First-principles data

- beta-silicon nitride, Ir_i, charge +1, spin 1, about S6 symmetry, nucleus: Ir with 6 N at 2.46 Å and 6 Si at 2.81 Å, part of the defect and with the most spin: HSE06 hybrid DFT (remark: transition-metal guests' couplings missed their lab check; much of the isotropic part may be the PAW potential's error; the PAW potential made test molecules' isotropic parts too large; the orbital term is left out, and may be large; the isotropic part lacks core polarization; in a test radical the isotropic part was over 25% off the all-electron value) isotropic ¹⁹³Ir hyperfine coupling a -161 MHz